DFT results

crystal  system  functional  minimum Ca–P interatomic distance in charge state +1 [Å]  off-center displacement of Ca (charge state +1) [Å]  minimum Ca–P interatomic distance in charge state 0 [Å]  off-center displacement of Ca (charge state 0) [Å]  minimum Ca–P interatomic distance in charge state -1 [Å]  off-center displacement of Ca (charge state -1) [Å]
zinc-blende aluminum phosphide  Ca-on-Al substitution  DD-RSH-CAM  2.77  0.92  2.65  0.51  2.61  0.10